First-principles data

At the r2SCAN-D4//ωB97X-D3(BJ) level, the product complex of the gas-phase silylation TaCp(CO)4 + SiH4 → Ta(SiH3)(CO)4 + CpH (calculated as a singlet) (remark: not checked against measurements) shows an enthalpy at 298 K relative to the separated reactants of 109.4 kJ/mol. At the ωB97M-V//ωB97X-D3(BJ) level, an intermediate of the gas-phase oxidative addition IrCp + CH4 → IrH(CH3)Cp (triplet, with both the old and the new bonds) (remark: not checked against measurements; strong spin-orbit coupling is left out) shows an enthalpy at 298 K relative to the separated reactants of -78.0 kJ/mol. According to PW6B95-D3(BJ)//ωB97X-D3(BJ), the product complex of the gas-phase ligand exchange GeH2Cl2 + AlH3 → GeH3Cl + AlH2Cl (singlet) (remark: not checked against measurements) has an enthalpy at 298 K relative to the separated reactants of -143.1 kJ/mol. According to r2SCAN-D4//ωB97X-D3(BJ), the reactant complex of the gas-phase insertion CoCl2 + SiF2 → Co(SiClF2)Cl (quartet) (remark: not checked against measurements) has an enthalpy at 298 K relative to the separated reactants of -61.9 kJ/mol. At the PBE0-D3(BJ)//ωB97X-D3(BJ) level, the entrance-channel complex of the gas-phase TaCl₅ + PH₃ → Ta(PH₂)Cl₄ + HCl protolysis (calculated as a singlet) (remark: not checked against measurements) shows an enthalpy at 298 K relative to the separated reactants of -67.2 kJ/mol. At the ωB97M-V//ωB97X-D3(BJ) level, the pre-reactive complex of the gas-phase protonolysis reaction SnCl₂ + (CH₃)₂NNH₂ -> Sn(CH₃N(CH₃)NH)Cl + HCl (calculated as a singlet) (remark: not checked against measurements) shows an enthalpy at 298 K relative to the separated reactants of -115.0 kJ/mol. According to ωB97M-V//ωB97X-D3(BJ), the reactant complex (RC) of MoO₂F₂ + CH₃CH(CH₃)OH → MoO₂(CH₃CH(CH₃)O)F + HF, a gas-phase protolysis (calculated as a singlet) (remark: not checked against measurements) has an enthalpy at 298 K relative to the separated reactants of -67.0 kJ/mol. At the r2SCAN-D4//ωB97X-D3(BJ) level, the reactant complex of the gas-phase abstraction Pt(CH3)2(cod) + Br → Pt(CH2)(CH3)(cod) + HBr (doublet; cod: 1,5-cyclooctadiene) (remark: not checked against measurements) shows an enthalpy at 298 K relative to the separated reactants of -116.3 kJ/mol. At the ωB97M-V//ωB97X-D3(BJ) level, the reactant complex of the gas-phase addition MoO2(acac)2 + CH3OH → MoO(CH3O)(acac)2(OH) (singlet; acac: acetylacetonate) (remark: not checked against measurements) shows an enthalpy at 298 K relative to the separated reactants of -33.7 kJ/mol. According to PBE0-D3(BJ)//ωB97X-D3(BJ), an intermediate of the gas-phase ligand exchange Cu(P(CH3)3)(acac) + Al(CH3)3 → Cu(P(CH3)3)(CH3) + Al(acac)(CH3)2 (singlet, with both the old and the new bonds, off the path; acac: acetylacetonate) (remark: not checked against measurements) has an enthalpy at 298 K relative to the separated reactants of -119.2 kJ/mol. According to PBE0-D3(BJ)//ωB97X-D3(BJ), an intermediate of the gas-phase protolysis SiH2INH2 + NH3 → SiH2(NH2)2 + HI (singlet, whose only reacting bonds are the old H-N and the new Si-N) (remark: not checked against measurements) has an enthalpy at 298 K relative to the separated reactants of -4.4 kJ/mol. At the r2SCAN-D4//ωB97X-D3(BJ) level, the initial complex of MoHCl₃ with SiH₄ on the gas-phase ligand-exchange pathway to MoH₂Cl₂ + SiH₃Cl (spin triplet) (remark: not checked against measurements) shows an enthalpy at 298 K relative to the separated reactants of -10.6 kJ/mol.